First-principles data

HfCl4 adsorbed on a full inhibitor layer of acetylacetone (enol) (bound by Hacac + OH* → C5H7O2* + H2O; 3.3 per nm²), less one molecule per cell, on amorphous HfO2 with 6.7 OH per nm² (1.19 nm² cell) was studied in r²SCAN+rVV10 (remark: not checked against measurements; one patch of a glass that a learned potential made), where its molecular adsorption energy (negative if bound) equals -1.38 eV.